Calculated properties

| crystal | space group | case | functional | remark | result |
|---|---|---|---|---|---|
| rutile TiO2 codoped with 2 In_Ti and 1 W_Ti per 8 f.u. | - | lowest-energy configuration found, zero stress, space group Imm2 | HSE06 on r2SCAN+rVV10 geometries | not checked against measurements | computed band gap 3.78 eV |
| cyclo-CH2CH2CH2CHCH adsorption structure on CoSi2(110) with Co/Si surface termination | - | - | optB88-vdW//rev-vdW-DF2 | the same calculation in rev-vdW-DF2 missed its lab check | adsorption energy (negative if bound) -1.49 eV; formation energy (against CH4(g) and H2(g)) 3.31 eV |
| Nd_Hf at the 180° domain wall on (010) in polar orthorhombic Hf0.5Zr0.5O2 (space group Pca2_1) | - | Pbca-type DW (tetragonal-mode reversal, no polar-layer shift), alternating (001) cation planes, charge state -1, defect site (0, 0, 0) of the nonpolar parent, 53 Å² of DW per defect, DW migration with O crossing the cation plane | HSE06 on r2SCAN+rVV10 geometries | not checked against measurements; uncorrected for its images' field, which can attract the wall | barrier for the wall to step through the defect (easier direction) 0.915 eV; barrier for the wall to step through the defect (harder direction) 0.974 eV; highest overall climb for the wall to pass the defect (easier direction) 0.931 eV; highest overall climb for the wall to pass the defect (harder direction) 1.001 eV |
| a-InGaZnO4 at a low density of 4.75 g/cm³ | - | O atom (bonded to 2 In and 1 Ga; 3.16 Å from the defect) at an O vacancy holding two H (charge +2; as one H on metal and a hydroxyl; the missing O was bonded to 1 In, 1 Ga and 1 Zn; nearest metals Ga at 1.8 Å, In at 2.1 Å, Zn at 2.6 Å, Ga at 3.1 Å and Zn at 3.8 Å) | r2SCAN | such values missed their lab check; a learned potential made the glass; the sign means little, as η is near 1 | quadrupole coupling C_Q of ¹⁷O 4.46 MHz; field-gradient asymmetry η 1 |
| gas-phase reaction cyclo[CH2CH2CH2CHCH] → CpH + H2 | - | - | PBE0-D3(BJ) | the same calculation in ωB97M-V missed its lab check on main-group barriers | activation enthalpy at 298 K (one step) 229.4 kJ/mol; activation entropy at 298 K and 1 bar (one step) -12 J/(mol K) |
| C-type Y2O3 | - | F substituting for O (F_O), charge 0, spin 1/2, about C1 symmetry, nucleus: Y with 6 O at 2.24 to 2.37 Å, 3.67 Å from the atom with the most spin | HSE06 | hardly checked against measurements for such a metal; this charge is never the stable one; the orbital term is left out, and may be large; the isotropic part lacks core polarization | isotropic ⁸⁹Y hyperfine coupling a -21.3 MHz; axial ⁸⁹Y hyperfine coupling b (A∥ = a + 2b) -2.77 MHz |
| amorphous In-Ga-Zn-O (In:Ga:Zn = 3:1:2) | - | Zn atom (bonded to 4 O at 1.91 to 2.05 Å), melt-quench model no. 7, without defects | r2SCAN | such values missed their lab check; a learned potential made the glass | quadrupole coupling C_Q of ⁶⁷Zn 32.6 MHz; field-gradient asymmetry η 0.24 |
| gas-phase dissociative electron attachment e⁻ + (CH2SiH2)3 → C3H11Si3⁻ (SMILES [CH]1[SiH2]C[SiH2]C[SiH2]1) + H | - | parent molecule: 1,3,5-trisilacyclohexane | ωB97M-V//ωB97X-D3(BJ) | not checked against measurements | thermochemical threshold energy at 0 K 2.32 eV |
| beta-Ga2O3 | C2/m | Cu substituting for Ga (Cu_Ga), charge +1, spin 3/2, on the Ga site with 6 O at a mean 2.00 Å, about Cs symmetry, nucleus: O with 2 Ga at 1.84 to 1.94 Å and 1 Cu at 1.95 Å, 1.95 Å from the atom with the most spin, mean of 2 alike | r2SCAN on HSE06 geometries | in a test radical the isotropic part was over 25% off the all-electron value | isotropic ¹⁷O hyperfine coupling a -22.9 MHz; axial ¹⁷O hyperfine coupling b (A∥ = a + 2b) -9.53 MHz |
| gas-phase reaction PCl3 + HF → PFCl2 + HCl | - | - | transition-state theory on ωB97M(2)//PBE0-D3(BJ) | not checked against measurements; the barrier from the reactants' complex may be much higher | log10 of the rate per molecule in s⁻¹ under 100 Pa of the co-reactant (200 °C) -13.0; log10 of the rate per molecule in s⁻¹ under 100 Pa of the co-reactant (300 °C) -10.1; log10 of the rate per molecule in s⁻¹ under 100 Pa of the co-reactant (400 °C) -8.1 |
| W adatom (single) on W(110), top layer W_3Mn in composition | - | - | r2SCAN+rVV10 | not checked against measurements; the added element's arrangement is assumed | hopping diffusion barrier in the easiest direction 0.947 eV; barrier for exchange with a surface atom 2.740 eV |
| cyclo-[CH(SiCl3)CHCHCHCH] on Si-terminated NiSi2(111) | - | - | detailed balance with unit sticking on rev-vdW-DF2 | this method missed its lab check on binding energies | log10 of the desorption rate constant in s⁻¹ (200 °C) 3.9; log10 of the desorption rate constant in s⁻¹ (300 °C) 6.6; log10 of the desorption rate constant in s⁻¹ (400 °C) 8.4 |
| gas-phase reaction GeMeCl3 → GeMeCl2 + Cl | - | - | a collision-limit estimate on ωB97M-V//PBE0-D3(BJ) | not checked against measurements | log10 of an upper bound on the high-pressure rate constant in s⁻¹ (200 °C) -25.5; log10 of an upper bound on the high-pressure rate constant in s⁻¹ (300 °C) -18.0; log10 of an upper bound on the high-pressure rate constant in s⁻¹ (400 °C) -12.7 |
| reaction Al(Me-amd)(CH3)* → Al(Me-amd)* + CH3* on Al-terminated θ-CuAl2(001) | - | Me-amd: N,N'-dimethylacetamidinate | harmonic transition-state theory on optB88-vdW//rev-vdW-DF2 | the same calculation in rev-vdW-DF2 missed its lab check on barriers; the barrier may be too low, as DFT didn't follow the whole path | log10 of the forward rate constant in s⁻¹ (200 °C) 1.3; log10 of the forward rate constant in s⁻¹ (300 °C) 3.8; log10 of the forward rate constant in s⁻¹ (400 °C) 5.6; log10 of the backward rate constant in s⁻¹ (300 °C, per site at unit coverages) 6.6 |
| Si36F8O68 model of FSG (SiOF) containing 7 atom % F | - | one HF molecule, at the bottleneck of one simulation cell, within a ring of 8 Si and 8 O, centered 2.23 Å from the nearest atom of the unperturbed glass, shortest contact H···O 1.76 Å | r2SCAN+rVV10 | not checked against measurements; the glass is a bond-switching model | barrier to permeation (highest point of the easiest path through the glass, relative to the free gas) -0.14 eV; barrier to diffusion (highest point of the easiest path through the glass, relative to the lowest site) 0.34 eV; zero-point correction to the barrier to permeation 0.08 eV |
| Ge–O hydrolysis (cluster: GeCl2(OH)-OGeH3, model for: GeO2, reagent and solvent: water) | - | extra explicit H2O: 3, medium: pure water, mechanism: associative | ωB97M-V/SMD//B3LYP-D4 | this method missed its lab check | Gibbs energy of the reactant complex relative to the separated reactants (25 °C) 16.3 kJ/mol; Gibbs energy of the first transition state relative to the separated reactants (Ge-O forms, 25 °C) 27.5 kJ/mol; Gibbs energy of the first intermediate relative to the separated reactants (adduct, 25 °C) 13.8 kJ/mol; Gibbs energy of the second transition state relative to the separated reactants (H transfer, 25 °C) 27.1 kJ/mol; Gibbs energy of the second intermediate relative to the separated reactants (adduct, 25 °C) 24.7 kJ/mol; Gibbs energy of the third intermediate relative to the separated reactants (adduct, 25 °C) 16.6 kJ/mol |